DFT results

r²SCAN on r²SCAN+rVV10 geometries run on clean Ru(0001) surface, surface Ru atom (bonded to H and 9 Ru; level with the adsorbate-free surface's top heavy atom; one of 2 alike) beside reacted BuSH (split into C4H9S (on Ru) and H (on Ru)), adsorbed at an areal density of 0.99/nm² (remark: other products may be lower) finished: Bader charge of Ru (ground state) = 0.01 e, Bader charge of Ru (with the core hole, counting its charge) = -0.27 e
r²SCAN on r²SCAN+rVV10 geometries run on clean (110)-oriented RuAl surface, surface Ru atom (bonded to 6 Al and 4 Ru, and to C of the adsorbate; 0.1 Å above the adsorbate-free surface's top heavy atom; one of 2 alike) beside reacted tricarbonyl(2,3-dimethylbutadiene)ruthenium (split into C8H10O2Ru (on Al and Ru) and CO (on Ru)), adsorbed at an areal density of 1.00/nm² (remark: other products may be lower) finished: Bader charge of Ru (ground state) = -1.46 e, Bader charge of Ru (with the core hole, counting its charge) = -1.35 e, range of the initial-state Ru 3d5/2 shifts over the like atoms (highest less lowest) = 0.17 eV